Simulation summary

Q: What does TM give for MnKCO3F (space group P-6c2) (remark: not the ground state)?
A: The largest spin moment on one atom is 4.510 μB.

Q: What does hybrid DFT (HSE06) give for the Bi2AuY(100) surface (space group P4/nmm) (9.2 Å film)?
A: The work function is 3.88 eV.

Task: estimate the DFT (r2SCAN) result for the CuNiCo2(11-20) surface (space group R3m) (6.2 Å film).
Answer: calculated band gap 0.00 eV

Q: What does r2SCAN-L give for the neutral point defect V_As in Y8As3Te4Se (space group R-3m) (32-atom cell)?
A: The density of states within about 0.4 eV of the Fermi level is 0.457 states/eV per atom.